According to GGA-PBEsol, a (110) slab of monoclinic hafnium zirconium vanadium nitride Hf2Zr2VN5 (C2/m, No. 12) (11.9 Å film) has an E_surf of 2.85 J/m^2.

At the PET-MAD-S 1.6 (machine-learned potential) level, a (11-20) slab of trigonal cesium thallium telluride CsTlTe (P3m1, No. 156) (9.9 Å film) shows an E_surf of 0.17 J/m^2.

At the r2SCAN+D3(BJ)-ATM+SOC level, a (10-10) slab of trigonal Hf-Cu-Zn compound Hf2CuZn6 (P-3m1, No. 164) (9.2 Å film) (remark: doubtful: it includes the strain energy of another functional's geometry) shows an E_surf of 1.71 J/m^2.

According to LDA, a (0001) slab of rhombohedral Cu-Al compound CuAl4 (R-3m, No. 166) (11.1 Å film) (remark: doubtful: it includes the strain energy of another functional's geometry) has an E_surf of 0.99 J/m^2.

At the GGA-PBEsol level, a (010) slab of orthorhombic palladium nickel telluride Pd2NiTe2 (Ibam, No. 72) (16.9 Å film) shows an E_surf of 0.30 J/m^2.

According to r2SCAN+rVV10, the (101) surface of IrIn2 (I4/mcm) (10.7 Å film) has an E_surf of 1.12 J/m^2.

According to HSE, a (110) slab of tetragonal Ti-Ru-Rh compound Ti5Ru4Rh (P4/mmm, No. 123) (8.6 Å film) (remark: doubtful: it includes the strain energy of another functional's geometry) has an E_surf of 2.68 J/m^2.

According to GGA-PBEsol, the (100) surface of SrMg2O3 (Immm) (10.0 Å film) has an E_surf of 1.36 J/m^2.

At the SG4 level, a (101) slab of tetragonal Ta-W-Pd compound Ta5W4Pd (P4/mmm, No. 123) (12.7 Å film) (remark: doubtful: it includes the strain energy of another functional's geometry) shows an E_surf of 3.50 J/m^2.

According to HSE, a (10-10) slab of hexagonal Mg-Au-Ga compound MgAu2Ga (P63/mmc, No. 194) (3.8 Å film) (remark: doubtful: it includes the strain energy of another functional's geometry) has an E_surf of 1.20 J/m^2.

At the LDA level, a (100) slab of monoclinic Au-Ag-Zn compound Au2Ag3Zn6 (C2/m, No. 12) (6.2 Å film) (remark: doubtful: it includes the strain energy of another functional's geometry) shows an E_surf of 0.96 J/m^2.

At the HSEsol+SOC level, a (110) slab of tetragonal Ta-Ru compound Ta5Ru (P4/mmm, No. 123) (9.1 Å film) (remark: doubtful: it includes the strain energy of another functional's geometry) shows an E_surf of 3.03 J/m^2.